Relaxed structures from a DFT study of Be on Ga's site next to O on As's site in GaAs (F-43m)

They can include metastable forms and reference structures, such as a clean host or a free molecule. Learned potentials proposed many of the starting structures, and made any amorphous part.

A periodic cell (As127BeGa127O), relaxed in HSE06:
256
Lattice="-11.367 11.367 11.367 11.367 -11.367 11.367 11.367 11.367 -11.367" pbc="T T T"
Be 11.046 11.046 -11.046
As 12.684 9.999 -9.999
As 9.999 12.684 -9.999
Ga 11.367 8.527 -8.527
Ga 8.527 11.367 -8.527
As 7.109 7.109 -7.109
As 12.789 7.105 -7.105
As 9.94 9.94 -7.099
As 7.106 12.788 -7.105
Ga 5.692 5.692 -5.692
Ga 11.369 5.684 -5.684
Ga 8.525 8.525 -5.679
Ga 5.684 11.369 -5.684
Ga 11.363 11.363 -5.684
As 7.129 4.278 -4.278
As 12.791 4.262 -4.262
As 4.279 7.128 -4.278
As 9.952 7.107 -4.261
As 7.108 9.952 -4.261
As 4.263 12.791 -4.263
Ga 5.714 2.866 -2.867
Ga 2.867 5.714 -2.866
Ga 11.37 2.841 -2.841
Ga 17.056 2.833 -2.834
Ga 8.536 5.69 -2.839
Ga 14.213 5.684 -2.842
Ga 5.69 8.536 -2.839
Ga 11.373 8.527 -2.84
Ga 2.841 11.37 -2.841
Ga 8.527 11.372 -2.84
Ga 5.684 14.213 -2.842
Ga 2.834 17.055 -2.833
O 1.748 1.748 -1.748
As 4.259 4.259 -1.466
As 7.097 1.424 -1.424
As 12.791 1.419 -1.419
As 18.475 1.414 -1.415
As 9.95 4.262 -1.417
As 15.634 4.263 -1.419
As 1.424 7.097 -1.424
As 7.096 7.096 -1.421
As 12.791 7.104 -1.419
As 4.262 9.95 -1.417
As 9.943 9.943 -1.42
As 1.42 12.791 -1.42
As 7.104 12.791 -1.419
As 4.263 15.634 -1.419
As 1.415 18.475 -1.415
Ga 2.724 2.724 -0.298
Ga 5.669 0 0
Ga 11.367 -0.001 0.001
Ga 17.051 -0.004 0.004
Ga 8.524 2.838 -0.004
Ga 14.209 2.849 0.006
Ga 19.936 2.782 0.013
Ga 0.001 5.669 0
Ga 5.669 5.669 -0.001
Ga 11.37 5.685 0.005
Ga 2.838 8.524 -0.004
Ga 8.521 8.521 0.003
Ga -0.001 11.367 0.001
Ga 5.685 11.369 0.005
Ga 11.366 11.366 0
Ga 2.849 14.209 0.006
Ga -0.004 17.051 0.004
Ga 2.782 19.936 0.013
As 4.152 1.412 1.31
As 1.412 4.152 1.31
As 7.097 -1.417 1.417
As 12.787 -1.424 1.424
As 18.466 -1.427 1.427
As 9.946 1.423 1.423
As 15.631 1.425 1.421
As 7.093 4.254 1.413
As 12.792 4.278 1.436
As -1.417 7.097 1.417
As 4.254 7.093 1.413
As 9.945 7.103 1.426
As 1.423 9.946 1.423
As 7.104 9.945 1.426
As -1.424 12.787 1.424
As 4.278 12.792 1.436
As 1.425 15.63 1.421
As -1.427 18.466 1.427
Ga 5.675 -2.838 2.838
Ga 11.364 -2.846 2.846
Ga 17.046 -2.842 2.842
Ga 2.782 -0.013 2.798
Ga 8.518 0.002 2.838
Ga 14.207 0.006 2.84
Ga -0.013 2.782 2.798
Ga 5.611 2.831 2.771
Ga 17.059 2.846 2.838
Ga 11.366 2.85 2.845
Ga 2.831 5.611 2.771
Ga -2.838 5.675 2.838
Ga 8.517 5.68 2.841
Ga 0.002 8.518 2.838
Ga 5.68 8.517 2.841
Ga 11.369 8.528 2.849
Ga -2.846 11.364 2.846
Ga 2.85 11.366 2.846
Ga 8.529 11.369 2.849
Ga 0.006 14.207 2.84
Ga -2.842 17.046 2.842
Ga 2.846 17.059 2.838
Ga 14.21 5.709 2.867
Ga 5.71 14.21 2.867
As 4.24 -1.408 4.232
As 7.062 1.426 4.219
As -1.408 4.24 4.232
As 4.249 4.249 4.245
As 1.426 7.062 4.22
As 7.102 -4.261 4.261
As 12.788 -4.271 4.271
As 9.941 -1.422 4.263
As 15.628 -1.415 4.259
As 1.415 1.414 4.259
As 12.786 1.424 4.263
As 9.945 4.273 4.268
As 15.633 4.27 4.265
As -4.261 7.102 4.261
As 7.106 7.106 4.265
As 12.793 7.147 4.305
As -1.422 9.941 4.264
As 4.274 9.945 4.268
As 9.95 9.95 4.27
As -4.271 12.788 4.271
As 1.425 12.786 4.263
As 7.148 12.793 4.305
As -1.415 15.628 4.259
As 4.27 15.633 4.265
Ga 5.698 -5.69 5.69
Ga 11.368 -5.698 5.698
Ga 8.526 -2.85 5.687
Ga 2.846 -2.838 5.675
Ga 14.206 -2.831 5.677
Ga 5.669 -0.002 5.663
Ga 11.362 0.002 5.682
Ga -2.838 2.846 5.675
Ga 2.834 2.833 5.678
Ga 8.5 2.843 5.658
Ga 14.209 2.846 5.683
Ga -5.69 5.698 5.69
Ga -0.002 5.669 5.663
Ga 5.677 5.677 5.669
Ga 11.365 5.704 5.698
Ga -2.85 8.525 5.687
Ga 2.843 8.5 5.658
Ga 8.529 8.529 5.692
Ga -5.698 11.368 5.698
Ga 0.003 11.362 5.682
Ga 5.704 11.364 5.698
Ga -2.831 14.206 5.677
Ga 2.846 14.209 5.683
As 7.122 -7.118 7.118
As 12.833 -7.108 7.108
As 4.27 -4.265 7.101
As 9.954 -4.274 7.113
As 1.425 -1.421 7.103
As 7.099 -1.422 7.093
As 12.785 -1.417 7.105
As -1.421 1.425 7.103
As 4.263 1.419 7.1
As 9.931 1.425 7.089
As -4.265 4.27 7.101
As 1.42 4.263 7.1
As 7.102 4.266 7.097
As 12.786 4.267 7.104
As -7.118 7.122 7.118
As -1.422 7.099 7.093
As 4.266 7.102 7.097
As 9.959 7.135 7.127
As 1.425 9.931 7.089
As -4.274 9.954 7.113
As 7.135 9.959 7.127
As -7.108 12.833 7.108
As -1.417 12.784 7.105
As 4.267 12.786 7.104
Ga 8.596 -5.756 8.536
Ga 5.71 -2.867 8.524
Ga 11.371 -2.843 8.529
Ga 2.849 -0.006 8.525
Ga 8.522 -0.001 8.517
Ga -0.006 2.849 8.525
Ga 5.684 2.842 8.521
Ga 11.361 2.842 8.518
Ga -2.867 5.709 8.524
Ga 2.842 5.684 8.521
Ga 8.529 5.692 8.521
Ga -0.001 8.521 8.517
Ga 5.692 8.529 8.521
Ga -5.756 8.596 8.536
Ga -2.843 11.371 8.529
Ga 2.842 11.361 8.518
Ga 11.664 -8.642 8.642
Ga 11.354 8.569 8.585
Ga 8.569 11.354 8.585
Ga -8.642 11.665 8.642
As 7.148 -4.305 9.941
As 4.278 -1.436 9.942
As 9.944 -1.421 9.944
As 1.42 1.42 9.943
As 7.104 1.419 9.943
As -1.436 4.278 9.942
As 4.263 4.262 9.943
As 9.946 4.263 9.942
As -4.305 7.148 9.941
As 1.419 7.104 9.943
As 7.106 7.105 9.945
As -1.421 9.944 9.944
As 4.264 9.946 9.942
As 10.057 -7.214 9.955
As 9.999 9.999 10.049
As -7.215 10.056 9.955
Ga 5.704 -5.698 11.369
Ga 2.85 -2.846 11.368
Ga 8.529 -2.849 11.365
Ga 5.685 -0.005 11.365
Ga 2.841 2.841 11.364
Ga 8.527 2.84 11.361
Ga -2.845 2.85 11.368
Ga -5.698 5.704 11.369
Ga -0.005 5.685 11.365
Ga 5.684 5.684 11.365
Ga -2.849 8.529 11.365
Ga 2.84 8.527 11.361
Ga 8.527 8.527 11.367
As 7.135 -7.127 12.775
As 4.274 -4.268 12.789
As 1.423 -1.423 12.788
As 7.104 -1.426 12.789
As -1.423 1.423 12.788
As 4.262 1.417 12.784
As -4.268 4.274 12.789
As 1.418 4.262 12.784
As 7.108 4.261 12.782
As -7.127 7.135 12.775
As -1.426 7.103 12.789
As 4.261 7.107 12.782
Ga 5.68 -2.841 14.217
Ga 2.838 0.004 14.21
Ga 0.005 2.838 14.21
Ga 5.69 2.839 14.198
Ga -2.841 5.68 14.217
Ga 2.839 5.69 14.198
As 4.254 -1.413 15.641
As 1.424 1.424 15.637
As -1.413 4.254 15.641
As 4.279 4.278 15.605
Ga 2.866 2.866 17.02
Ga 2.831 -2.771 17.122
Ga 0 0 17.065
Ga -2.771 2.831 17.122
As 1.412 -1.31 18.581
As -1.31 1.412 18.582

A periodic cell (As127BeGa127O), relaxed in DD-r2SCAN (8.6% exact exchange):
256
Lattice="-11.3152 11.3152 11.3152 11.3152 -11.3152 11.3152 11.3152 11.3152 -11.3152" pbc="T T T"
Be 11.006 11.007 -11.007
As 12.632 9.954 -9.954
As 9.953 12.634 -9.954
Ga 11.315 8.49 -8.49
Ga 8.488 11.317 -8.49
As 7.075 7.076 -7.076
As 12.729 7.074 -7.074
As 9.894 9.896 -7.068
As 7.072 12.731 -7.074
Ga 5.664 5.666 -5.666
Ga 11.316 5.659 -5.658
Ga 8.486 8.487 -5.654
Ga 5.657 11.317 -5.658
Ga 11.31 11.312 -5.658
As 7.093 4.258 -4.258
As 4.257 7.095 -4.258
As 12.731 4.244 -4.243
As 9.905 7.075 -4.241
As 7.074 9.906 -4.241
As 4.242 12.733 -4.243
Ga 5.684 2.852 -2.852
Ga 2.851 5.686 -2.852
Ga 11.317 2.828 -2.828
Ga 16.976 2.821 -2.82
Ga 8.495 5.664 -2.826
Ga 14.147 5.659 -2.829
Ga 5.662 8.497 -2.826
Ga 11.319 8.488 -2.827
Ga 2.827 11.318 -2.828
Ga 8.487 11.321 -2.827
Ga 5.657 14.148 -2.829
Ga 2.819 16.977 -2.821
O 1.731 1.732 -1.732
As 4.235 4.237 -1.457
As 7.064 1.417 -1.417
As 12.731 1.413 -1.413
As 18.389 1.409 -1.408
As 9.903 4.243 -1.411
As 15.561 4.243 -1.413
As 1.416 7.065 -1.417
As 7.062 7.063 -1.414
As 12.731 7.072 -1.412
As 4.241 9.904 -1.411
As 9.896 9.898 -1.414
As 1.412 12.733 -1.413
As 7.07 12.733 -1.412
As 4.242 15.562 -1.413
As 1.407 18.391 -1.408
Ga 2.708 2.71 -0.29
Ga 5.642 0 0
Ga 11.314 -0.001 0.002
Ga 16.972 -0.003 0.004
Ga 8.484 2.825 -0.004
Ga 14.143 2.836 0.006
Ga 19.841 2.773 0.013
Ga -0.001 5.644 0
Ga 5.641 5.642 -0.002
Ga 11.316 5.659 0.005
Ga 2.824 8.485 -0.004
Ga 8.48 8.482 0.003
Ga -0.003 11.315 0.001
Ga 5.658 11.318 0.005
Ga 11.312 11.314 0
Ga 2.835 14.144 0.006
Ga -0.005 16.974 0.004
Ga 2.771 19.843 0.013
As 4.134 1.405 1.307
As 1.404 4.135 1.307
As 7.064 -1.41 1.41
As 12.728 -1.417 1.418
As 18.381 -1.419 1.42
As 9.9 1.417 1.417
As 15.558 1.418 1.415
As 7.059 4.235 1.406
As 12.732 4.259 1.43
As -1.412 7.065 1.41
As 4.233 7.061 1.406
As 9.898 7.071 1.419
As 1.415 9.901 1.417
As 7.07 9.899 1.419
As -1.419 12.729 1.418
As 4.257 12.734 1.43
As 1.417 15.559 1.415
As -1.421 18.383 1.42
Ga 5.648 -2.825 2.826
Ga 11.311 -2.833 2.833
Ga 16.968 -2.828 2.828
Ga 2.771 -0.013 2.788
Ga 8.478 0.002 2.826
Ga 14.141 0.005 2.827
Ga -0.015 2.773 2.788
Ga 5.585 2.819 2.759
Ga 11.313 2.837 2.832
Ga 16.979 2.833 2.825
Ga -2.827 5.65 2.826
Ga 2.817 5.587 2.759
Ga 8.477 5.654 2.828
Ga 0 8.479 2.826
Ga 5.652 8.478 2.828
Ga 11.315 8.49 2.836
Ga -2.835 11.312 2.833
Ga 2.835 11.314 2.832
Ga 8.488 11.317 2.836
Ga 0.004 14.143 2.827
Ga -2.83 16.969 2.828
Ga 2.832 16.981 2.825
Ga 14.144 5.683 2.854
Ga 5.682 14.145 2.854
As 7.069 -4.242 4.242
As 4.221 -1.402 4.214
As 9.894 -1.416 4.244
As 15.555 -1.409 4.24
As 1.407 1.409 4.24
As 7.029 1.419 4.201
As 12.726 1.418 4.244
As -1.404 4.222 4.214
As 4.228 4.23 4.226
As 9.898 4.254 4.248
As 15.56 4.251 4.246
As 1.418 7.031 4.201
As -4.244 7.07 4.242
As 7.072 7.073 4.245
As -1.417 9.896 4.244
As 4.252 9.899 4.248
As 1.416 12.728 4.244
As -1.41 15.557 4.24
As 4.249 15.562 4.246
As 12.728 -4.252 4.252
As 12.733 7.115 4.285
As 9.903 9.905 4.25
As -4.254 12.73 4.252
As 7.113 12.735 4.285
Ga 2.832 -2.825 5.65
Ga 5.642 -0.002 5.639
Ga -2.827 2.833 5.65
Ga 8.46 2.83 5.632
Ga -0.004 5.644 5.639
Ga 5.65 5.652 5.644
Ga 2.828 8.461 5.632
Ga 5.67 -5.664 5.664
Ga 11.316 -5.673 5.673
Ga 8.486 -2.837 5.662
Ga 14.14 -2.819 5.652
Ga 11.309 0.003 5.656
Ga 2.819 2.821 5.653
Ga 14.143 2.833 5.657
Ga -5.665 5.672 5.664
Ga 11.311 5.677 5.671
Ga -2.839 8.487 5.662
Ga 8.488 8.49 5.665
Ga -5.674 11.317 5.673
Ga 0.001 11.311 5.656
Ga 5.675 11.313 5.672
Ga -2.82 14.141 5.652
Ga 2.832 14.145 5.657
As 7.088 -7.085 7.086
As 12.771 -7.078 7.079
As 9.907 -4.255 7.081
As 4.249 -4.246 7.069
As 1.417 -1.415 7.071
As 7.066 -1.416 7.062
As 12.725 -1.411 7.072
As -1.416 1.418 7.071
As 4.242 1.413 7.068
As 9.884 1.419 7.057
As 1.412 4.243 7.068
As 7.068 4.247 7.065
As 12.727 4.247 7.072
As -4.247 4.251 7.069
As -7.087 7.089 7.086
As -1.417 7.068 7.062
As 4.245 7.07 7.065
As 9.911 7.101 7.093
As -4.256 9.909 7.081
As 1.417 9.886 7.057
As 7.099 9.913 7.093
As -1.412 12.726 7.072
As 4.246 12.728 7.072
As -7.08 12.773 7.079
Ga 8.554 -5.728 8.497
Ga 5.682 -2.854 8.485
Ga 11.318 -2.83 8.49
Ga 2.835 -0.006 8.486
Ga 8.481 -0.001 8.478
Ga -0.008 2.836 8.486
Ga 5.657 2.829 8.482
Ga 11.308 2.829 8.479
Ga -2.855 5.683 8.485
Ga 2.828 5.659 8.482
Ga 8.488 5.666 8.482
Ga -0.003 8.483 8.478
Ga 5.664 8.49 8.482
Ga 11.301 8.528 8.543
Ga -5.73 8.556 8.497
Ga -2.831 11.319 8.49
Ga 2.828 11.309 8.479
Ga 8.526 11.302 8.543
Ga 11.604 -8.605 8.606
Ga -8.607 11.605 8.606
As 10.007 -7.18 9.91
As 7.113 -4.285 9.896
As 4.257 -1.43 9.897
As 9.897 -1.414 9.899
As 1.412 1.413 9.898
As 7.07 1.412 9.898
As 4.242 4.244 9.898
As 9.899 4.244 9.897
As -1.431 4.259 9.897
As -4.286 7.115 9.896
As 1.411 7.072 9.897
As 7.072 7.074 9.9
As -1.415 9.899 9.899
As 4.242 9.9 9.897
As -7.181 10.009 9.91
As 9.953 9.954 9.997
Ga 5.675 -5.671 11.318
Ga 2.835 -2.832 11.316
Ga 8.488 -2.836 11.314
Ga 5.658 -0.005 11.313
Ga -2.834 2.837 11.316
Ga 2.827 2.828 11.312
Ga 8.487 2.827 11.31
Ga -5.673 5.677 11.318
Ga -0.006 5.66 11.313
Ga 5.657 5.659 11.313
Ga -2.837 8.49 11.314
Ga 2.826 8.488 11.31
Ga 8.489 8.49 11.314
As 7.099 -7.093 12.718
As 4.252 -4.248 12.731
As 1.415 -1.416 12.729
As 7.07 -1.419 12.731
As -1.418 1.417 12.729
As 4.241 1.411 12.726
As 1.41 4.243 12.726
As 7.074 4.242 12.724
As -4.249 4.254 12.731
As -7.095 7.101 12.718
As -1.421 7.071 12.731
As 4.24 7.075 12.724
Ga 2.824 0.004 14.145
Ga 0.003 2.825 14.145
Ga 5.662 2.826 14.134
Ga 2.825 5.664 14.134
Ga 5.652 -2.828 14.152
Ga -2.83 5.654 14.152
As 4.257 4.258 15.536
As 4.233 -1.406 15.57
As 1.416 1.417 15.565
As -1.408 4.235 15.57
Ga 2.851 2.852 16.945
Ga 2.817 -2.759 17.044
Ga -0.001 0 16.987
Ga -2.761 2.819 17.044
As 1.404 -1.307 18.495
As -1.308 1.405 18.495

A periodic cell (As127BeGa127O), relaxed in r2SCAN:
256
Lattice="-11.3358 11.3358 11.3358 11.3358 -11.3358 11.3358 11.3358 11.3358 -11.3358" pbc="T T T"
Be 11.027 11.029 -11.029
As 12.654 9.974 -9.974
As 9.973 12.656 -9.974
Ga 11.336 8.507 -8.506
Ga 8.505 11.338 -8.506
As 7.088 7.089 -7.089
As 12.752 7.087 -7.087
As 9.912 9.914 -7.081
As 7.086 12.754 -7.087
Ga 5.675 5.676 -5.676
Ga 11.336 5.669 -5.669
Ga 8.501 8.503 -5.664
Ga 5.668 11.338 -5.669
Ga 11.331 11.332 -5.669
As 7.106 4.266 -4.266
As 12.754 4.251 -4.251
As 4.264 7.108 -4.266
As 4.25 12.756 -4.251
As 9.923 7.088 -4.249
As 7.087 9.925 -4.249
Ga 5.694 2.858 -2.857
Ga 2.856 5.696 -2.857
Ga 11.337 2.833 -2.833
Ga 17.007 2.826 -2.826
Ga 8.51 5.674 -2.831
Ga 14.173 5.669 -2.834
Ga 5.672 8.512 -2.831
Ga 11.34 8.504 -2.832
Ga 2.832 11.339 -2.833
Ga 8.502 11.341 -2.832
Ga 5.667 14.174 -2.834
Ga 2.824 17.009 -2.826
O 1.73 1.732 -1.732
As 4.243 4.245 -1.46
As 7.076 1.42 -1.42
As 12.754 1.416 -1.416
As 18.423 1.411 -1.411
As 9.921 4.251 -1.414
As 15.589 4.251 -1.416
As 1.418 7.078 -1.42
As 7.074 7.076 -1.417
As 12.755 7.085 -1.415
As 4.249 9.922 -1.414
As 9.914 9.916 -1.416
As 1.414 12.756 -1.416
As 7.083 12.756 -1.415
As 4.25 15.591 -1.415
As 1.409 18.424 -1.411
Ga 2.713 2.715 -0.289
Ga 5.653 0 0
Ga 11.334 -0.001 0.002
Ga 17.003 -0.004 0.004
Ga 8.499 2.83 -0.004
Ga 14.169 2.841 0.006
Ga 19.878 2.777 0.013
Ga -0.001 5.654 0
Ga 5.651 5.653 -0.001
Ga 11.337 5.67 0.005
Ga 2.829 8.501 -0.004
Ga 8.496 8.497 0.003
Ga -0.003 11.336 0.002
Ga 5.668 11.338 0.005
Ga 11.333 11.335 0
Ga 2.84 14.17 0.006
Ga -0.005 17.005 0.004
Ga 2.776 19.879 0.013
As 4.142 1.407 1.31
As 1.406 4.143 1.31
As 7.077 -1.413 1.413
As 12.751 -1.42 1.42
As 18.415 -1.422 1.422
As 9.918 1.419 1.419
As 15.586 1.421 1.418
As 7.072 4.243 1.409
As 12.756 4.266 1.433
As -1.414 7.078 1.413
As 4.241 7.074 1.409
As 9.916 7.084 1.422
As 1.418 9.919 1.419
As 7.082 9.917 1.422
As -1.422 12.753 1.42
As 4.265 12.757 1.433
As 1.419 15.588 1.418
As -1.424 18.417 1.422
Ga 5.659 -2.831 2.831
Ga 11.331 -2.838 2.839
Ga 16.999 -2.833 2.833
Ga 2.776 -0.013 2.792
Ga 8.493 0.002 2.831
Ga 14.167 0.005 2.832
Ga -0.015 2.777 2.792
Ga 5.595 2.824 2.765
Ga 11.333 2.842 2.838
Ga 17.01 2.838 2.83
Ga 2.822 5.597 2.765
Ga -2.832 5.66 2.831
Ga 8.492 5.664 2.834
Ga 0 8.495 2.831
Ga 5.663 8.494 2.834
Ga 11.336 8.505 2.841
Ga -2.84 11.333 2.839
Ga 2.841 11.335 2.838
Ga 8.504 11.337 2.841
Ga 0.004 14.168 2.832
Ga -2.835 17 2.833
Ga 2.837 17.012 2.83
Ga 14.17 5.694 2.859
Ga 5.692 14.171 2.859
As 7.081 -4.25 4.25
As 4.228 -1.405 4.222
As 15.584 -1.411 4.248
As 1.409 1.411 4.248
As 7.042 1.422 4.209
As -1.407 4.23 4.222
As 4.236 4.238 4.234
As 1.42 7.044 4.209
As -4.251 7.083 4.25
As -1.413 15.585 4.248
As 12.752 -4.26 4.26
As 9.913 -1.418 4.252
As 12.749 1.42 4.252
As 9.916 4.261 4.256
As 15.589 4.258 4.253
As 7.085 7.086 4.253
As 12.756 7.128 4.293
As -1.42 9.914 4.252
As 4.26 9.918 4.256
As 9.921 9.923 4.258
As -4.261 12.753 4.26
As 1.419 12.751 4.252
As 7.126 12.758 4.292
As 4.257 15.59 4.253
Ga 5.652 -0.002 5.649
Ga 8.475 2.835 5.642
Ga -0.004 5.654 5.649
Ga 2.834 8.477 5.642
Ga 5.68 -5.674 5.674
Ga 11.336 -5.683 5.683
Ga 2.837 -2.83 5.66
Ga 8.501 -2.842 5.672
Ga 14.166 -2.824 5.662
Ga 11.33 0.002 5.666
Ga -2.832 2.838 5.66
Ga 2.824 2.826 5.663
Ga 14.169 2.838 5.667
Ga -5.675 5.682 5.674
Ga 5.661 5.662 5.654
Ga 11.332 5.687 5.682
Ga -2.844 8.502 5.672
Ga 8.504 8.505 5.676
Ga -5.685 11.337 5.683
Ga 0.001 11.331 5.666
Ga 5.686 11.334 5.682
Ga -2.825 14.167 5.662
Ga 2.837 14.17 5.667
As 7.1 -7.098 7.099
As 12.794 -7.091 7.091
As 4.257 -4.253 7.082
As 9.925 -4.262 7.094
As 1.419 -1.417 7.084
As 7.079 -1.418 7.075
As 12.748 -1.413 7.085
As -1.419 1.421 7.084
As 4.25 1.416 7.081
As 9.902 1.421 7.07
As -4.255 4.258 7.082
As 1.414 4.251 7.081
As 7.081 4.255 7.078
As 12.75 4.255 7.085
As -7.1 7.102 7.099
As -1.42 7.08 7.075
As 4.253 7.083 7.078
As 9.929 7.114 7.106
As -4.264 9.927 7.094
As 1.42 9.904 7.07
As 7.113 9.931 7.106
As -1.415 12.75 7.085
As -7.093 12.796 7.091
As 4.253 12.752 7.085
Ga 8.57 -5.739 8.512
Ga 5.692 -2.859 8.501
Ga 11.339 -2.835 8.506
Ga 2.84 -0.006 8.502
Ga 8.497 -0.001 8.494
Ga -0.008 2.841 8.502
Ga 5.667 2.834 8.498
Ga 11.328 2.834 8.495
Ga -2.86 5.694 8.501
Ga 2.833 5.669 8.498
Ga 8.504 5.676 8.498
Ga -0.003 8.498 8.494
Ga 5.674 8.506 8.498
Ga -5.74 8.571 8.512
Ga -2.837 11.34 8.506
Ga 2.833 11.33 8.495
Ga 11.624 -8.621 8.621
Ga 11.321 8.544 8.559
Ga 8.542 11.323 8.559
Ga -8.623 11.625 8.621
As 10.025 -7.193 9.929
As 7.126 -4.292 9.914
As 4.265 -1.432 9.915
As 9.915 -1.416 9.917
As 1.414 1.416 9.916
As 7.083 1.415 9.916
As -1.434 4.266 9.915
As 4.25 4.251 9.916
As 9.917 4.252 9.915
As -4.294 7.128 9.914
As 1.414 7.085 9.916
As 7.086 7.087 9.918
As -1.418 9.917 9.917
As 4.25 9.918 9.915
As -7.194 10.026 9.929
As 9.972 9.974 10.016
Ga 5.686 -5.682 11.338
Ga 2.841 -2.837 11.337
Ga 8.504 -2.841 11.335
Ga 5.668 -0.005 11.334
Ga -2.839 2.842 11.337
Ga 2.832 2.833 11.333
Ga 8.502 2.833 11.331
Ga -5.683 5.687 11.338
Ga -0.006 5.67 11.334
Ga 5.668 5.669 11.334
Ga -2.843 8.505 11.335
Ga 2.831 8.504 11.331
Ga 8.505 8.506 11.334
As 7.113 -7.106 12.741
As 4.249 1.414 12.749
As 7.087 4.249 12.747
As 1.412 4.251 12.749
As -7.108 7.114 12.741
As 4.248 7.088 12.747
As 4.26 -4.256 12.754
As 1.418 -1.419 12.753
As 7.082 -1.422 12.754
As -1.42 1.419 12.753
As -4.257 4.261 12.754
As -1.423 7.084 12.754
Ga 5.663 -2.833 14.178
Ga 2.829 0.004 14.171
Ga 0.003 2.83 14.171
Ga 5.672 2.831 14.16
Ga -2.835 5.664 14.178
Ga 2.83 5.674 14.16
As 4.241 -1.409 15.598
As 1.418 1.42 15.594
As -1.411 4.243 15.598
As 4.264 4.266 15.564
Ga -0.001 0 17.018
Ga 2.856 2.858 16.976
Ga 2.822 -2.765 17.075
Ga -2.766 2.824 17.075
As 1.406 -1.31 18.529
As -1.311 1.407 18.529
